First-principles data

## SrAg2GaGe (#107), Cu-for-Ag substitution (CuAg), 1 in every 10 substituted
r2SCAN+SOC results
remark: doubtful: it includes the strain energy of another functional's geometry
substitution energy E_sub: 0.1 eV

## La2Pd4GaAs3 (#21), Ag-for-Pd substitution (AgPd) (site 3 of 3), 1 in every 12 substituted
HSE06 hybrid DFT results
remark: doubtful: it includes the strain energy of another functional's geometry
substitution energy E_sub: 1.6 eV

## Ca2AlGeP (#2), In-for-Al substitution (InAl), 1 in every 6 substituted
DFT (PBEsol) results
substitution energy E_sub: 0.6 eV

## BaGe7P12 (#148), Sn-for-Ge substitution (SnGe) (6-fold site), 1 in every 14 substituted
HSE06 hybrid DFT results
substitution energy E_sub: -0.3 eV

## TaSn2S2Se4 (#156), Cl-for-S substitution (ClS) (next to 3 Ta), 1 in every 8 substituted
optB88-vdW results
remark: doubtful: it includes the strain energy of another functional's geometry
substitution energy E_sub: -0.7 eV

## Mg3IrZn8 (#156), Mn-for-Mg substitution (MnMg) (next to 4 Mg and 12 Zn), 1 in every 9 substituted
r2SCAN+rVV10 results
substitution energy E_sub: -0.1 eV

## K3NaCu2P2 (Pm, no. 6), rubidium replacing potassium (site 2 of 3), 1/12 substitution
r2SCAN meta-GGA results
substitution energy E_sub: 0.2 eV

## GaAlPSb (#6), Sn-for-Al substitution (SnAl) (site 1 of 3), 1 in every 12 substituted
DFT (PBEsol) results
substitution energy E_sub: 1.4 eV

## beta-indium monoselenide, Sr-for-In substitution (SrIn), 1 in every 16 substituted
rev-vdW-DF2 results
substitution energy E_sub: -0.6 eV

## Ca2CrTaO6 (C2/m), Pb substituting for Cr, 1 in 4
DFT (PBEsol) results
remark: not the ground state
substitution energy E_sub: 5.0 eV

## Zr3IrNi2Zn3 (#189), Co-for-Ni substitution (CoNi), 1 in every 6 substituted
DFT (PBEsol) results
substitution energy E_sub: 0.2 eV

## ScBi3Sb2Te9 (#156), Sn-for-Bi substitution (SnBi) (site 3 of 3), 1 in every 9 substituted
r2SCAN+D3(BJ) results
substitution energy E_sub: 0.1 eV

## BaIr2Sn2 (#67), Ga-for-Sn substitution (GaSn) (4-fold site), 1 in every 12 substituted
HSE06 hybrid DFT results
substitution energy E_sub: 0.0 eV

## V4InC2Sb (#187), W-for-vanadium substitution (W_V) (site 2 of 2), 1 in every 16 substituted
DFT (PBEsol) results
substitution energy E_sub: 0.9 eV

## In4NP3 (Pmm2), S substituting for N, 1 in 4
r2SCAN meta-GGA results
remark: doubtful
substitution energy E_sub: -1.7 eV

## BaLaCuS3 (#62), Pb-for-Cu substitution (PbCu), 1 in every 8 substituted
PET-MAD-S 1.6+D3(BJ) (machine-learned potential) results
substitution energy E_sub: 2.5 eV